DFT results

At the PET-MAD-S 1.6 (machine-learned potential) level, CdZnSeTe in R3m, #160 shows a highest Gamma-point phonon wavenumber of the calculated cell of 186.3 cm^-1. According to BEEF-vdW, sodium silver zinc sulfide (NaAgZnS2) in P3m1, #156 has a min. optical phonon freq. at Γ (imag. as negative) of 38.99 cm^-1. At the GW (G0W0 from HSE06) level, strontium palladium chloride (SrPdCl6) in R-3, #148 shows a calculated band gap E_g of 3.8 eV. According to r²SCAN, Al4NP2Sb in P-4m2, #115 has a calculated band gap E_g of 0.5 eV. According to r2SCAN+D3(BJ), SrPdF6 in Fm-3m has a min. optical phonon freq. at Γ (imag. as negative) of -45.96 cm^-1, an ε_∞ (isotropic average) of 2.175, a static refractive index n(0) averaged over directions of 1.475 and a Δn (n_e − n_o) of 0.000. According to GGA-PBEsol, SrSbAs in P3m1, #156 (remark: doubtful) has an average Fermi velocity of 6.194 10⁵ m/s, a bare c-axis plasma frequency ω_p,c of 0.999 eV and a (ρλ)_c of 275.9 10⁻¹⁶ Ω m². According to GGA-PBEsol, Pd3AgCu2 intermetallic in P-3m1, #164 has a min. optical phonon freq. at Γ (imag. as negative) of 52.17 cm^-1. At the r²SCAN level, alpha-beryllium monoxide (-2% biaxial strain in the (10-10) plane) shows a unit-cell parameter c of 4.288 Å, a density of 3.114 g/cm³, a nearest-neighbor distance averaged over all atoms of 1.627 Å, a minimum first-shell distance around Be of 1.627 Å, a longest center-to-vertex distance in the Be coordination polyhedron of 1.641 Å and a perpendicular strain ε_⊥ along the (10-10) normal of 0.958 %. As measured, unstrained BeO (alpha, hexagonal, P63mc) has a density of 3 g/cm³. As measured, unstrained BeO (bromellite, wurtzite type, P63mc) has a = 2.69, c = 4.34 Å. At the r2SCAN+SOC level, Fe3In in Pm-3m shows a calculated band gap E_g of 0.0 eV. According to BEEF-vdW, strontium platinum germanide (SrPtGe2) in R-3m, #166 has a formation energy per atom of -0.7 eV atom⁻¹. According to HSE, indium gallium aluminum nitride (InGa3AlN5) in R3m, #160 (-1.6% biaxial strain in the (0001) plane) has a calculated lowest direct bandgap of 1.935 eV, a strain-induced change in total energy of 8.154 meV/atom and an average in-plane stress (tensile positive) of -7.000 GPa. At the HSE level, aluminium monoxycarbide in P-4m2, #115 (+2% biaxial strain in the (001) plane) shows a calculated lowest direct bandgap of 2.589 eV. At the r²SCAN level, rubidium lithium oxide (RbLi5O6) in Imm2, #44 shows a mean separation ⟨d⟩ between lithium and its 6 closest neighbors of 2.108 Å. At the SevenNet-0+D3(BJ) (machine-learned potential) level, Ga2TeS4 in C2/m, #12 (remark: doubtful: the cell and its end members may not have kept one structure) shows an enthalpy of mixing ΔH_mix from the C2/m end members Ga2Te5 and Ga2S5 of -136.4 meV/atom. According to GGA-PBEsol, defect stannite zinc gallium sulfide has a cell volume per atom of 20 Å³ per atom. At the mBEEF level, Y2AgAsTe2 in I-4m2, #119 shows a calculated lowest direct bandgap of 1.872 eV. According to LDA, NbSn2 intermetallic in I4/mcm, #140 has a DOS near E_F (about ±0.2 eV) of 0.662 states/eV per atom. At the r2SCAN+D3(BJ)-ATM level, hexagonal Pd2Ge in P-62m (+5.4% shear strain between [0001] and [11-20]) shows a DOS near E_F (about ±0.2 eV) of 0.236 states/eV per atom, a strain-induced change in total energy of 11.66 meV/atom and a τ of 4.605 GPa. According to GGA-PBEsol, Al2ZnSeTe3 in P1, #1 has a calculated band gap E_g of 1.6 eV. At the PBEsol+D3 level, SiSSe in Ima2, #46 (+2% biaxial strain in the (010) plane) (remark: doubtful: it relaxed to a cell whose proportions differ from the given one's by over 8%; without LO-TO splitting) shows an ω_max(Γ) of 565 cm^-1. According to GGA-PBEsol, Zn3In2Se6 in R3 has a Hill shear modulus of 21.28 GPa, an aggregate Young's modulus Y (VRH) of 54.71 GPa, a single-crystal elastic constant C11 of 74.86 GPa, a single-crystal elastic constant C12 of 32.48 GPa, a single-crystal elastic constant C13 of 20.28 GPa and a single-crystal elastic constant C33 of 86.76 GPa. According to r2SCAN+SOC, Ta2CrRu in Fm-3m has a DOS near E_F (about ±0.2 eV) of 0.238 states/eV per atom. At the r²SCAN level, magnesium zinc telluride (MgZnTe2) in Pmc21, #26 (+2.4% biaxial strain in the (100) plane, other dimensions held) shows a strain-induced change in total energy of 10.84 meV/atom and an average in-plane stress (tensile positive) of 2.206 GPa. At the GGA-PBEsol level, sodium molybdenum thallium fluoride (NaMoTl2F6) in Fm-3m, #225 shows a maximum site-projected spin moment of 1.880 Bohr magnetons. According to HSE, YBS3 in C2/m, #12 has a calculated lowest direct bandgap of 2.661 eV. According to rMS-RPBEl, Ba2SrAg intermetallic in P4/mmm, #123 has a cell volume per atom of 49 Å³ per atom. According to WC, cadmium zinc oxide (CdZn3O4) in R-3m, #166 has an effective mass of electrons of 0.17 m₀. At the GGA-PBEsol level, scandium aluminum nitride (ScAl2N3) in P3m1, #156 (at 12 GPa) shows a min. optical phonon freq. at Γ (imag. as negative) of 101.3 cm^-1. According to GGA-PBEsol, silver tetracyanoborate in P-43m, #215 (-3% uniaxial strain along [001], other dimensions held) has a strain-induced change in total energy of 2.446 meV/atom and an axial stress under uniaxial loading (tensile positive) of -1.448 GPa. According to r²SCAN, ScNbCo4 intermetallic in F-43m, #216 (+2% biaxial strain in the (110) plane, other dimensions held) (remark: without LO-TO splitting) has an ω_max(Γ) of 312 cm^-1. According to PET-OMAD-S (machine-learned potential), SnPb4Se2Te3 in R3m, #160 has a formation energy per atom of -0.4 eV atom⁻¹. At the r²SCAN level, Fe2ZnGaAl2 intermetallic in Amm2, #38 shows a cell volume per atom of 12 Å³ per atom.